Simulation summary

hexagonal Ag$_{3}$Rh in #187, with the lattice vectors of Ru$_{3}$Rh by PBE → density of states within about 0.2 eV of the Fermi energy 0.655 states/eV per atom, ⟨v$_{F}$⟩ 4.784 10⁵ m/s
trigonal CaZn$_{2}$P$_{2}$ in #164 by r²SCANh → calculated electronic band gap 1.61 eV
marcasite FeS2 in Pnnm, at 5 GPa by PBEsol → direction-averaged hole mass m$_{h}$ (harmonic mean) 0.703 m_e
tetragonal NiCuAl$_{2}$ in #123 by BLYP → E$_{form}$ -0.42 eV per atom